DFT results

Formula	Space group	Case	Method	Remark	Result
wurtzite GaN	-	-1.6% (11-20) biaxial strain	GFN1-xTB (tight binding)	-	strain-induced change in total energy 4.250 meV/atom; mean in-plane stress σ$_∥$ (positive = tensile) -3.333 GPa
anti-rutile Ti$_2$N	-	ε_[110] = +0.8%, uniaxial	GFN1-xTB (tight binding)	-	strain-induced change in total energy 0.221 meV/atom; uniaxial stress (tension positive) 0.707 GPa
wurtzite ZnO	-	+3.6% (0001) biaxial strain, out-of-plane dimension fixed	SevenNet-l3i5 (machine-learned potential)	-	strain-induced change in total energy 28.16 meV/atom; mean in-plane stress σ$_∥$ (positive = tensile) 9.383 GPa
trigonal ordered Mg$_{0.5}$Zn$_{0.5}$O	P3m1, trigonal	+2% (0001) biaxial strain, out-of-plane dimension fixed	PET-OMat-S (machine-learned potential)	-	strain-induced change in total energy 8.420 meV/atom; mean in-plane stress σ$_∥$ (positive = tensile) 5.282 GPa
cubic SrF$_2$	Fm-3m, cubic	-3.6% (001) biaxial strain	PBE+D3(BJ)	-	strain-induced change in total energy 18.30 meV/atom; mean in-plane stress σ$_∥$ (positive = tensile) -5.115 GPa
B2 LuAu	-	+3% (001) biaxial strain, out-of-plane dimension fixed	DFT (PBEsol)	doubtful	strain-induced change in total energy 26.86 meV/atom
tetragonal B$_2$NAs	P-4m2, tetragonal	ε = +3% along [110], all other strain components zero	GFN1-xTB (tight binding)	-	strain-induced change in total energy 10.21 meV/atom; uniaxial stress (tension positive) 11.20 GPa
brucite (MgH$_2$O$_2$)	-	+3% (0001) biaxial strain	PET-OMat-S+D3(BJ) (machine-learned potential)	-	strain-induced change in total energy 8.639 meV/atom; mean in-plane stress σ$_∥$ (positive = tensile) 5.542 GPa
rutile ZnF$_2$	P4$_2$/mnm, tetragonal	+2% (001) biaxial strain	PET-OMAD-S (machine-learned potential)	-	strain-induced change in total energy 3.552 meV/atom; mean in-plane stress σ$_∥$ (positive = tensile) 2.371 GPa
sphalerite (ZnS)	-	ε_[001] = -1.5%, uniaxial	PET-OMat-S (machine-learned potential)	-	strain-induced change in total energy 0.714 meV/atom; uniaxial stress (tension positive) -0.795 GPa
cubic AlAs	-	ε_[001] = -0.8%, uniaxial	GFN1-xTB (tight binding)	-	strain-induced change in total energy 0.201 meV/atom; uniaxial stress (tension positive) -0.362 GPa
cubic Pt	Fm-3m, cubic	+2.4% (001) biaxial strain	MACE-MPA-0 (machine-learned potential)	-	strain-induced change in total energy 7.434 meV/atom; mean in-plane stress σ$_∥$ (positive = tensile) 2.918 GPa
zinc-blende GaAs	F-43m, cubic	-3% (111) biaxial strain	DFT (PBE)	-	strain-induced change in total energy 21.46 meV/atom; mean in-plane stress σ$_∥$ (positive = tensile) -4.951 GPa
cubic Li$_2$O	Fm-3m, cubic	[001], [110] shear strain component = +0.75%	WC	-	strain-induced change in total energy 0.073 meV/atom; τ 0.379 GPa
L12 ZrIr3	Pm-3m	+3% biaxial strain in the (001) plane	PET-OMAD-S (machine-learned potential)	-	strain-induced change in total energy 32.30 meV/atom; mean in-plane stress σ$_∥$ (positive = tensile) 10.98 GPa
zinc-blende AlP	-	+2% (001) biaxial strain	rSCAN	-	strain-induced change in total energy 6.877 meV/atom; mean in-plane stress σ$_∥$ (positive = tensile) 2.637 GPa
tetragonal Ca$_3$BN$_3$	P4/mmm, tetragonal	-1.2% (001) biaxial strain	PBE+rVV10L	-	strain-induced change in total energy 2.517 meV/atom; mean in-plane stress σ$_∥$ (positive = tensile) -2.254 GPa
NaCl-type SrS	-	+3.6% (001) biaxial strain, out-of-plane dimension fixed	PET-MAD-S 1.6 (machine-learned potential)	-	strain-induced change in total energy 27.62 meV/atom; mean in-plane stress σ$_∥$ (positive = tensile) 4.027 GPa
α-quartz SiO2	P3121	+2.4% biaxial strain in the (0001) plane, other dimensions held	BKS (force field)	-	strain-induced change in total energy 4.300 meV/atom; mean in-plane stress σ$_∥$ (positive = tensile) 2.139 GPa
trigonal SrZn$_2$Sb$_2$	P-3m1, trigonal	+3% (0001) biaxial strain	DFT (PBEsol)	-	strain-induced change in total energy 14.32 meV/atom; mean in-plane stress σ$_∥$ (positive = tensile) 2.706 GPa
zinc-blende InP	F-43m, cubic	-0.5% (001) biaxial strain	GFN1-xTB (tight binding)	-	strain-induced change in total energy 0.318 meV/atom; mean in-plane stress σ$_∥$ (positive = tensile) -0.395 GPa
rhombohedral BeZnSe$_2$	R3m, rhombohedral	+1.5% (0001) biaxial strain	PET-MAD-S 1.6 (machine-learned potential)	-	strain-induced change in total energy 3.972 meV/atom; mean in-plane stress σ$_∥$ (positive = tensile) 2.078 GPa
cubic LaB$_6$	Pm-3m, cubic	ε_[001] = +3%, uniaxial	SevenNet-0 (machine-learned potential)	-	strain-induced change in total energy 7.961 meV/atom; uniaxial stress (tension positive) 8.296 GPa
rhombohedral AlBNAs	R3m, rhombohedral	+0.8% (10-10) biaxial strain	DFT (PBEsol)	-	strain-induced change in total energy 1.718 meV/atom; mean in-plane stress σ$_∥$ (positive = tensile) 2.828 GPa
InAlPAs	P3m1	+2.4% biaxial strain in the (0001) plane	PET-MAD-S 1.6 (machine-learned potential)	-	strain-induced change in total energy 12.79 meV/atom; mean in-plane stress σ$_∥$ (positive = tensile) 3.410 GPa
rock-salt MgS	Fm-3m	-3% uniaxial strain along [110]	SevenNet-0 (machine-learned potential)	-	strain-induced change in total energy 5.097 meV/atom; uniaxial stress (tension positive) -3.137 GPa
rhombohedral GeC	R-3m, rhombohedral	+2.4% (0001) biaxial strain, out-of-plane dimension fixed	GFN1-xTB (tight binding)	-	strain-induced change in total energy 15.54 meV/atom; mean in-plane stress σ$_∥$ (positive = tensile) 7.563 GPa
antifluorite Li$_2$Se	-	+1.5% (001) biaxial strain, out-of-plane dimension fixed	SevenNet-0 (machine-learned potential)	-	strain-induced change in total energy 2.078 meV/atom; mean in-plane stress σ$_∥$ (positive = tensile) 1.156 GPa
trigonal AlBP$_2$	P3m1, trigonal	ε_[1-100] = +3%, uniaxial	PET-OMat-S (machine-learned potential)	-	strain-induced change in total energy 7.372 meV/atom; uniaxial stress (tension positive) 4.790 GPa
cubic KTaO$_3$	-	-0.75% (001) biaxial strain	rev-vdW-DF2	-	strain-induced change in total energy 2.303 meV/atom; mean in-plane stress σ$_∥$ (positive = tensile) -3.847 GPa
V	Im-3m	+0.75% biaxial strain in the (110) plane	MEAM (force field)	-	strain-induced change in total energy 0.994 meV/atom; mean in-plane stress σ$_∥$ (positive = tensile) 1.517 GPa
rock-salt CaTe	Fm-3m, cubic	-1% (111) biaxial strain	vdW-DF	-	strain-induced change in total energy 1.240 meV/atom; mean in-plane stress σ$_∥$ (positive = tensile) -0.635 GPa